{"compound": "Hg3Zn2S5", "space_group": "R3m", "method": "Stillinger-Weber (force field)", "compression modulus [GPa]": 83}
{"compound": "Cd4HgZnTe6", "space_group": "P3m1", "method": "SG4", "compression modulus [GPa]": 42}
{"compound": "Cu2ZnSi2", "space_group": "C2/m", "method": "DFT-r2SCAN", "compression modulus [GPa]": 112}
{"compound": "Cs2AgAuSe2", "space_group": "P-6m2", "method": "DFT-PBEsol", "compression modulus [GPa]": 34}
{"compound": "Mg3TiRh4", "space_group": "P4/mmm", "method": "DFT-PBEsol", "compression modulus [GPa]": 150}
{"compound": "HfTaWN3", "space_group": "P3m1", "method": "PET-OMAD-S (machine-learned potential)", "compression modulus [GPa]": 334}
{"compound": "CsAlSe2", "space_group": "C2/c", "method": "DFT-PBEsol", "compression modulus [GPa]": 15}
{"compound": "Co2Ni3Si10", "space_group": "Immm", "method": "MACE-MPA-0 (machine-learned potential)", "compression modulus [GPa]": 183}
{"compound": "MoPd8", "space_group": "I4/mmm", "method": "MACE-MPA-0 (machine-learned potential)", "compression modulus [GPa]": 173}
{"compound": "HfV2Te4", "space_group": "Cm", "method": "MACE-MPA-0 (machine-learned potential)", "compression modulus [GPa]": 43}
{"compound": "TiO", "space_group": "F-43m", "method": "MACE-MPA-0 (machine-learned potential)", "remark": "doubtful: the cell is unstable against strain in DFT", "compression modulus [GPa]": 206}
{"compound": "VSi", "space_group": "P2_13", "method": "PET-OMAD-S (machine-learned potential)", "compression modulus [GPa]": 178}
{"compound": "BaSrPb4O6", "space_group": "Amm2", "method": "SevenNet-l3i5 (machine-learned potential)", "compression modulus [GPa]": 35}
{"compound": "In5PAs3Sb", "space_group": "Imm2", "method": "PET-OMAD-S (machine-learned potential)", "compression modulus [GPa]": 53}
{"compound": "SnSi5C6", "space_group": "P-4m2", "method": "DFT-PBEsol", "compression modulus [GPa]": 204}
{"compound": "HfW3N2", "space_group": "P4mm", "method": "DFT-r2SCAN", "compression modulus [GPa]": 318}
{"compound": "Cs2CuAsCl6", "space_group": "Fm-3m", "method": "DFT-PBEsol", "compression modulus [GPa]": 39}
{"compound": "PtAgCuAl", "space_group": "Pmmm", "method": "EAM (force field)", "remark": "doubtful: it relaxed to a cell whose proportions differ from the given one's by over 8%", "compression modulus [GPa]": 142}
{"compound": "VCuIn2", "space_group": "P4/mmm", "method": "N12", "compression modulus [GPa]": 110}
{"compound": "Sr3Tl", "space_group": "P4/mmm", "system": "in the unit cell of Sr3Al", "method": "DFT-r2SCAN", "compression modulus [GPa]": 21}
{"compound": "Lu3ZrAs4", "space_group": "Cmmm", "method": "DFT-r2SCAN", "compression modulus [GPa]": 96}
{"compound": "Be2Zn2STe3", "space_group": "R3m", "method": "DFT-r2SCAN", "compression modulus [GPa]": 59}
{"compound": "MnPd2Li", "space_group": "Fm-3m", "method": "MACE-MPA-0 (machine-learned potential)", "compression modulus [GPa]": 97}
{"compound": "Ti4CdAg", "space_group": "Pmmn", "method": "DFT-r2SCAN", "compression modulus [GPa]": 107}
{"compound": "Fe3Ni2", "space_group": "P-3m1", "expt.": "Fe0.60Ni0.40 (alloy, Fm-3m): bulk modulus = 129 GPa (paramagnetic-state modulus)", "method": "EAM (force field)", "compression modulus [GPa]": 111}
{"compound": "Ti4MoRu3", "space_group": "P4/mmm", "method": "PET-OMat-S (machine-learned potential)", "compression modulus [GPa]": 198}
{"compound": "In5B3As5Sb3", "space_group": "R3m", "method": "PET-OMAD-S (machine-learned potential)", "compression modulus [GPa]": 55}
{"compound": "Hf3InC", "space_group": "Cmcm", "method": "PET-OMat-S (machine-learned potential)", "compression modulus [GPa]": 122}
{"compound": "Li4RuO4", "space_group": "I4/m", "method": "DFT-PBEsol", "compression modulus [GPa]": 76}
{"compound": "La4MoSbSe2", "space_group": "P2/m", "method": "SevenNet-l3i5 (machine-learned potential)", "compression modulus [GPa]": 49}
{"compound": "InHCl2", "space_group": "P21/m", "method": "rev-vdW-DF2", "compression modulus [GPa]": 9}
{"compound": "LuSc2ZnN", "space_group": "P4/mmm", "method": "MACE-MPA-0 (machine-learned potential)", "compression modulus [GPa]": 100}